[PET-OMat-S (machine-learned potential)] scheelite-type hafnium germanate, +2.4% uniaxial strain along [100], other dimensions held: energy difference ΔE with respect to the unstrained lattice = 7.389 meV atom⁻¹, uniaxial stress (tension positive) = 9.256 GPa
[vdW-DF3-opt1] BiSeBr in P63mc, +2.25% biaxial strain in the (0001) plane: energy difference ΔE with respect to the unstrained lattice = 5.484 meV atom⁻¹, half-trace of the in-plane stress tensor (compression negative) = 1.312 GPa
[PET-MAD-S 1.6+D3(BJ) (machine-learned potential)] Ra2NaO6Br in Fm-3m, -1% biaxial strain in the (001) plane: energy difference ΔE with respect to the unstrained lattice = 1.461 meV atom⁻¹, half-trace of the in-plane stress tensor (compression negative) = -1.634 GPa
[GFN1-xTB (tight binding)] fluorite-type cobalt disilicide, +4.5% shear strain between [110] and [001]: energy difference ΔE with respect to the unstrained lattice = 4.935 meV atom⁻¹, shear component of the stress tensor = 2.476 GPa
[MACE-MPA-0 (machine-learned potential)] Ge3Si7 in R3m, -0.75% biaxial strain in the (0001) plane: energy difference ΔE with respect to the unstrained lattice = 1.399 meV atom⁻¹, half-trace of the in-plane stress tensor (compression negative) = -1.425 GPa
[r2SCAN] Ga2ZnSTe2Se in P1, +1.6% biaxial strain in the (100) plane: energy difference ΔE with respect to the unstrained lattice = 3.102 meV atom⁻¹, half-trace of the in-plane stress tensor (compression negative) = 1.135 GPa
[BEEF-vdW] CdHg3O4 in Pm, +2% biaxial strain in the (010) plane: energy difference ΔE with respect to the unstrained lattice = 3.789 meV atom⁻¹, half-trace of the in-plane stress tensor (compression negative) = 1.727 GPa
[PBEsol] chalcopyrite zinc tin nitride, +1% biaxial strain in the (001) plane, other dimensions held: energy difference ΔE with respect to the unstrained lattice = 2.543 meV atom⁻¹, half-trace of the in-plane stress tensor (compression negative) = 2.977 GPa
[r2SCAN] Si2CN4 in Aea2, -2.4% uniaxial strain along [100]: energy difference ΔE with respect to the unstrained lattice = 3.443 meV atom⁻¹, uniaxial stress (tension positive) = -3.463 GPa
[PBEsol] Ca3SiO in Imma, -3.6% uniaxial strain along [010]: energy difference ΔE with respect to the unstrained lattice = 10.78 meV atom⁻¹, uniaxial stress (tension positive) = -4.935 GPa
[vdW-DF3-opt2] ZnRhV in P4/nmm, -3% biaxial strain in the (001) plane: energy difference ΔE with respect to the unstrained lattice = 18.66 meV atom⁻¹, half-trace of the in-plane stress tensor (compression negative) = -7.167 GPa
[r2SCAN] HfMgN2 in R-3m, -1.5% uniaxial strain along [0001], other dimensions held: energy difference ΔE with respect to the unstrained lattice = 3.246 meV atom⁻¹, uniaxial stress (tension positive) = -6.017 GPa
[r2SCAN+D3(BJ)] PtTiS2Se2 in P3m1, -1% uniaxial strain along [1-100]: energy difference ΔE with respect to the unstrained lattice = 0.835 meV atom⁻¹, uniaxial stress (tension positive) = -1.275 GPa
[PET-OMat-S (machine-learned potential)] α-elemental tin, +1% biaxial strain in the (110) plane: energy difference ΔE with respect to the unstrained lattice = 1.436 meV atom⁻¹, half-trace of the in-plane stress tensor (compression negative) = 0.605 GPa
[PET-OMAD-S (machine-learned potential)] PtNiMo2Ti8 in I4/mmm, +0.75% biaxial strain in the (100) plane: energy difference ΔE with respect to the unstrained lattice = 0.950 meV atom⁻¹, half-trace of the in-plane stress tensor (compression negative) = 1.321 GPa
[vdW-DF3-opt1] Mg2Si2PSbAs2 in C2, +1.5% biaxial strain in the (001) plane: energy difference ΔE with respect to the unstrained lattice = 3.197 meV atom⁻¹, half-trace of the in-plane stress tensor (compression negative) = 1.497 GPa
[PET-MAD-S 1.6 (machine-learned potential)] GaAgFr2F6 in Fm-3m, -0.75% biaxial strain in the (111) plane: energy difference ΔE with respect to the unstrained lattice = 0.188 meV atom⁻¹, half-trace of the in-plane stress tensor (compression negative) = -0.410 GPa
[PBEsol+D3(BJ)] Be2KCsBr6 in Cm, +0.75% biaxial strain in the (100) plane: energy difference ΔE with respect to the unstrained lattice = 0.477 meV atom⁻¹, half-trace of the in-plane stress tensor (compression negative) = 0.372 GPa
[PBEsol] Al2ScYN4 in C2/m, +2.4% biaxial strain in the (010) plane, other dimensions held: energy difference ΔE with respect to the unstrained lattice = 17.00 meV atom⁻¹, half-trace of the in-plane stress tensor (compression negative) = 10.01 GPa
[PBEsol] Cd3Se2Te in P3m1, +1.5% biaxial strain in the (0001) plane: energy difference ΔE with respect to the unstrained lattice = 3.215 meV atom⁻¹, half-trace of the in-plane stress tensor (compression negative) = 1.129 GPa
[rigid-ion Morse (force field)] ordered Mg0.75Zn0.25O in C2/m, -0.75% biaxial strain in the (100) plane: energy difference ΔE with respect to the unstrained lattice = 1.208 meV atom⁻¹, half-trace of the in-plane stress tensor (compression negative) = -2.772 GPa
[r2SCAN] CsBrF6 (cesium hexafluorobromate(V)) in R-3m, +2.25% biaxial strain in the (11-20) plane, other dimensions held: energy difference ΔE with respect to the unstrained lattice = 1.532 meV atom⁻¹, half-trace of the in-plane stress tensor (compression negative) = 0.538 GPa
[r2SCAN+D3(BJ)] Lu2SrS2H4 in I4/mmm, +1% uniaxial strain along [100]: energy difference ΔE with respect to the unstrained lattice = 0.669 meV atom⁻¹, uniaxial stress (tension positive) = 1.486 GPa
[r2SCAN] Sn2Rh in I4/mcm, +2% biaxial strain in the (001) plane (remark: doubtful): energy difference ΔE with respect to the unstrained lattice = 11.17 meV atom⁻¹
[r2SCAN+D3(BJ)] PtHf2S5Se in P3m1, -1% uniaxial strain along [1-100]: energy difference ΔE with respect to the unstrained lattice = 1.029 meV atom⁻¹, uniaxial stress (tension positive) = -1.528 GPa
[EAM (force field)] AuTiZr2 in P4/mmm, -1.6% biaxial strain in the (100) plane: energy difference ΔE with respect to the unstrained lattice = 4.923 meV atom⁻¹, half-trace of the in-plane stress tensor (compression negative) = -2.331 GPa
[SevenNet-0 (machine-learned potential)] FeCr2S4 in C2/m, -2.4% biaxial strain in the (001) plane: energy difference ΔE with respect to the unstrained lattice = 5.224 meV atom⁻¹, half-trace of the in-plane stress tensor (compression negative) = -2.768 GPa
[OFR2] MoN2 (molybdenum dinitride) in P-6m2, -3% biaxial strain in the (0001) plane, other dimensions held: energy difference ΔE with respect to the unstrained lattice = 42.36 meV atom⁻¹, half-trace of the in-plane stress tensor (compression negative) = -24.99 GPa
[SevenNet-0 (machine-learned potential)] GaNi4Nb in C2/m, +2% biaxial strain in the (010) plane, other dimensions held: energy difference ΔE with respect to the unstrained lattice = 10.56 meV atom⁻¹, half-trace of the in-plane stress tensor (compression negative) = 6.460 GPa
[r2SCAN] VLiTe2 in P63/mmc, -1% biaxial strain in the (0001) plane: energy difference ΔE with respect to the unstrained lattice = 1.685 meV atom⁻¹, half-trace of the in-plane stress tensor (compression negative) = -1.249 GPa
[LDA] LiO (dilithium peroxide) in C2/m, -3.6% uniaxial strain along [010], other dimensions held: energy difference ΔE with respect to the unstrained lattice = 5.343 meV atom⁻¹, uniaxial stress (tension positive) = -5.258 GPa
[MACE-MPA-0 (machine-learned potential)] CV2 in P-3m1, +5.4% shear strain between [0001] and [1-100]: energy difference ΔE with respect to the unstrained lattice = 4.771 meV atom⁻¹, shear component of the stress tensor = 2.308 GPa